Q: What does r2SCAN+rVV10 give for Bi₄AuRh₃Sr₂ (P4̄m2, #115)?
A: The colour CIELAB (L*) is 75, the colour CIELAB (a*) is -2, the colour CIELAB (b*) is 19 and the colour CIELAB (C*) is 20.

Q: What does r2SCAN give for Sr2Pt3GeSi4 (P-4m2)?
A: The colour CIELAB (L*) is 80, the colour CIELAB (a*) is 1, the colour CIELAB (b*) is 9 and the colour CIELAB (C*) is 9.

Q: What does r2SCAN+rVV10 give for WSe2 (C2/m)?
A: The colour CIELAB (L*) is 63, the colour CIELAB (a*) is 2, the colour CIELAB (b*) is -3 and the colour CIELAB (C*) is 3.

Task: estimate the r2SCAN result for Mn2RuIr (P4/mmm).
Answer: colour CIELAB (L*) 84, colour CIELAB (a*) -2, colour CIELAB (b*) -3 and colour CIELAB (C*) 3

Q: What does r2SCAN give for ZnCu₃Y₂ (Fmmm, #69)?
A: The colour CIELAB (L*) is 89, the colour CIELAB (a*) is -4, the colour CIELAB (b*) is 25 and the colour CIELAB (C*) is 26.

Task: estimate the r2SCAN result for CuS₂ (Pnnm, #58).
Answer: colour CIELAB (L*) 46, colour CIELAB (a*) 40, colour CIELAB (b*) -9 and colour CIELAB (C*) 41

Q: What does r2SCAN give for Pd₉TiSc₂ (P4/mmm, #123)?
A: The colour CIELAB (L*) is 80, the colour CIELAB (a*) is 3, the colour CIELAB (b*) is -4 and the colour CIELAB (C*) is 5.

Task: estimate the r2SCAN result for LaPd7Bi2 (I4/mmm).
Answer: colour CIELAB (L*) 78, colour CIELAB (a*) 1, colour CIELAB (b*) 1 and colour CIELAB (C*) 2

Q: What does r2SCAN+rVV10 give for Bi₂YSr (R3̄m, #166)?
A: The colour CIELAB (L*) is 63, the colour CIELAB (a*) is -2, the colour CIELAB (b*) is 10 and the colour CIELAB (C*) is 10.

Task: estimate the r2SCAN result for Al₃Zn₂NiHf₃ (P6̄2m, #189).
Answer: colour CIELAB (L*) 79, colour CIELAB (a*) -1, colour CIELAB (b*) 3 and colour CIELAB (C*) 3

Task: estimate the r2SCAN result for Bi₂AlPd₈ (C2/m, #12).
Answer: colour CIELAB (L*) 82, colour CIELAB (a*) 0.00, colour CIELAB (b*) 5 and colour CIELAB (C*) 5

Task: estimate the r2SCAN result for Zn₃NpP₃ (P6₃/mmc, #194).
Answer: colour CIELAB (L*) 66, colour CIELAB (a*) 0.00, colour CIELAB (b*) -6 and colour CIELAB (C*) 6

Task: estimate the r2SCAN result for Pt₆Y₅ (Cmmm, #65).
Answer: colour CIELAB (L*) 75, colour CIELAB (a*) -4, colour CIELAB (b*) -2 and colour CIELAB (C*) 4

Q: What does r2SCAN give for VCrAl (P3m1)?
A: The colour CIELAB (L*) is 79, the colour CIELAB (a*) is -4, the colour CIELAB (b*) is 1 and the colour CIELAB (C*) is 4.

Task: estimate the r2SCAN+rVV10 result for RhAc₂Br (R3̄m, #166).
Answer: colour CIELAB (L*) 63, colour CIELAB (a*) 5, colour CIELAB (b*) -4 and colour CIELAB (C*) 6

Q: What does r2SCAN give for Zn₂NbZr₃ (Cmmm, #65)?
A: The colour CIELAB (L*) is 79, the colour CIELAB (a*) is -2, the colour CIELAB (b*) is -1 and the colour CIELAB (C*) is 2.

Q: What does r2SCAN give for SnGeP₂ (Ima2, #46)?
A: The colour CIELAB (L*) is 77, the colour CIELAB (a*) is 1, the colour CIELAB (b*) is -8 and the colour CIELAB (C*) is 8.

Q: What does r2SCAN give for ZrPd2Cd (Fm-3m)?
A: The colour CIELAB (L*) is 68, the colour CIELAB (a*) is -3, the colour CIELAB (b*) is -1 and the colour CIELAB (C*) is 3.

Q: What does r2SCAN give for Ga₂Ir₃B (Pmm2, #25)?
A: The colour CIELAB (L*) is 73, the colour CIELAB (a*) is 0.00, the colour CIELAB (b*) is 1 and the colour CIELAB (C*) is 1.

Q: What does r2SCAN give for ZrSb2 (I4/mcm)?
A: The colour CIELAB (L*) is 79, the colour CIELAB (a*) is -4, the colour CIELAB (b*) is 3 and the colour CIELAB (C*) is 5.

Task: estimate the r2SCAN result for Ga₆RuMg₂ (P3̄m1, #164).
Answer: colour CIELAB (L*) 80, colour CIELAB (a*) 1, colour CIELAB (b*) -4 and colour CIELAB (C*) 4

Task: estimate the r2SCAN result for Pt₇Zr (I4/mmm, #139).
Answer: colour CIELAB (L*) 84, colour CIELAB (a*) 1, colour CIELAB (b*) 8 and colour CIELAB (C*) 8

Task: estimate the r2SCAN result for ZnAu₃Mg (P2₁/m, #11).
Answer: colour CIELAB (L*) 91, colour CIELAB (a*) -1, colour CIELAB (b*) 10 and colour CIELAB (C*) 10

Task: estimate the r2SCAN result for MgPd2Zn2 (C2/m).
Answer: colour CIELAB (L*) 85, colour CIELAB (a*) -1, colour CIELAB (b*) 16 and colour CIELAB (C*) 16

Task: estimate the r2SCAN result for In₂Sc₆C (Fm3̄m, #225).
Answer: colour CIELAB (L*) 73, colour CIELAB (a*) 7, colour CIELAB (b*) 2 and colour CIELAB (C*) 7

Q: What does r2SCAN give for Pt9CuAl2 (P4/mmm)?
A: The colour CIELAB (L*) is 85, the colour CIELAB (a*) is -2, the colour CIELAB (b*) is 1 and the colour CIELAB (C*) is 2.

Q: What does r2SCAN give for AlMo₄V₅ (P4/mmm, #123)?
A: The colour CIELAB (L*) is 81, the colour CIELAB (a*) is -1, the colour CIELAB (b*) is 3 and the colour CIELAB (C*) is 3.

Q: What does r2SCAN give for Pt₅Pd₄Mg₄ (I4/m, #87)?
A: The colour CIELAB (L*) is 84, the colour CIELAB (a*) is 0.00, the colour CIELAB (b*) is 4 and the colour CIELAB (C*) is 4.

Task: estimate the r2SCAN result for Pt₆ZrY (P4/mmm, #123).
Answer: colour CIELAB (L*) 81, colour CIELAB (a*) 2, colour CIELAB (b*) -4 and colour CIELAB (C*) 4

Task: estimate the r2SCAN result for AlCu₂Y₂ (P4/mbm, #127).
Answer: colour CIELAB (L*) 77, colour CIELAB (a*) 3, colour CIELAB (b*) 0.00 and colour CIELAB (C*) 3

Task: estimate the r2SCAN result for FeAu3 (P4/mmm).
Answer: colour CIELAB (L*) 86, colour CIELAB (a*) -2, colour CIELAB (b*) 15 and colour CIELAB (C*) 16

Q: What does r2SCAN give for PtMg₃Sr (P2₁/m, #11)?
A: The colour CIELAB (L*) is 86, the colour CIELAB (a*) is 1, the colour CIELAB (b*) is 4 and the colour CIELAB (C*) is 4.